Calculated properties

- (101) surface of α-cristobalite SiO₂ with 4.9 Q³ silanols per nm², reaction O-GaMe2* + N2O → O-GaMe(OMe)* + N2 (oxidant's insertion; following O-H* + GaMe3 → O-GaMe2* + CH4; the grafted Ga is bonded to one O and one OH of the surface), simulation cell of area 1.63 nm²: transition-state theory on HSE06-D3(BJ)//r2SCAN+rVV10 with a ωB97M-V cluster correction (remark: not checked against measurements) log10 of the rate constant (s⁻¹) for reaction from the adsorbed state at 300 °C -6.3, log10 of the rate constant (s⁻¹) for reaction from the adsorbed state at 400 °C -3.5
- (0001) face of beta-Si₃N₄ carrying 6.0 NH₂ and 6.0 NH groups per square nanometer, etch step (*N)2(*NH)SiH + HF(g) → (*N)2(*NH)SiF + H2(g) (HF replacing H), in-plane cell area of 1.50 nm²: transition-state theory on HSE06-D3(BJ)//r2SCAN+rVV10 (remark: r2SCAN+rVV10 missed its lab check on barriers) log10 of the rate constant in s⁻¹ for reaction from the adsorbed state at 25 °C -18.2, log10 of the rate constant in s⁻¹ for reaction from the adsorbed state at 250 °C -4.8, log10 of the rate constant in s⁻¹ for reaction from the adsorbed state at 600 °C 2.4
- Ge(110), with one H on each top Ge atom, etch step (*Ge)(*GeH)2Ge(OH) + H2O(g) + H2O(g) → (*Ge)(*GeH)Ge(OH)2 + *GeH2 + H2O(g) (H2O breaking the Ge-Ge chain bond, with a second H2O as the proton's relay), 1.36 nm² cell: transition-state theory on r2SCAN+rVV10 (remark: this method missed its lab check on barriers; a lower path may exist) log10 of the rate constant in s⁻¹ for reaction from the adsorbed state at 25 °C -25.1, log10 of the rate constant in s⁻¹ for reaction from the adsorbed state at 250 °C -9.5, log10 of the rate constant in s⁻¹ for reaction from the adsorbed state at 600 °C -1.3